amorphous HfO2 with 6.7 OH/nm², diethylzinc adsorbed on a full inhibitor layer of butanethiol (bound by BuSH + OH* → C4H9S* + H2O; 3.3 per nm²), less one molecule per cell,, supercell area of 1.19 nm²
functional: rev-vdW-DF2//r²SCAN+rVV10
remark: not checked against measurements; one patch of a glass that a learned potential made
molecular adsorption energy, E(surface + molecule) − E(surface) − E(molecule): -0.55 eV

bare TiN(100), MoO2Cl2 adsorbed on a full inhibitor layer of methanesulfonic acid (bound by MeSO3H → CH3SO3* + ½ H2; 5.6 per nm²), less one molecule per cell,, 1.78 nm² cell
functional: optB88-vdW//r²SCAN+rVV10
remark: not checked against measurements; its electronic state is in doubt
molecular adsorption energy, E(surface + molecule) − E(surface) − E(molecule): -1.53 eV

clean W(110) surface, H2 adsorbed on a full inhibitor layer of benzenethiol (bound by PhSH → C6H5S* + ½ H2; 2.0 per nm²), supercell area of 1.48 nm²
functional: optB88-vdW//r²SCAN+rVV10
remark: r2SCAN+rVV10 missed its lab check on layers' densities and losses
molecular adsorption energy, E(surface + molecule) − E(surface) − E(molecule): -0.08 eV